{"formula": "defect complex of an oxygen vacancy and an added hydrogen atom near the a-ZrO₂/a-Al₂O₃ heterointerface", "case": "z = 5.4 Å into amorphous ZrO₂, with z = 0 at interface 1", "xc": "HISS", "remark": "one site in one model; the glass itself may hold the carrier; includes a wider rearrangement of the stack; its depth differs with its charge; the same calculation in HSE06 missed its lab check", "transition level above valence band of amorphous ZrO2 (+1/-1) [eV]": 5.01}
{"formula": "near-interfacial O_i defect in an a-ZrO₂/a-SiO₂ stack", "case": "0.4 Å from interface 1 on the a-ZrO₂ side, q = +2: 1 O + 1 Zr neighbours, q = -2: 1 Si + 1 Zr neighbours", "xc": "HISS", "remark": "one site in one model; a metastable level in HSE06; includes a wider rearrangement of the stack; not converged with the cell's size; the same calculation in HSE06 missed its lab check", "transition level above valence band of amorphous ZrO2 (+1/-2) [eV]": 1.79, "transition level above valence band of amorphous ZrO2 (0/-1) [eV]": 2.08, "transition level above valence band of amorphous ZrO2 (-1/-2) [eV]": 1.60}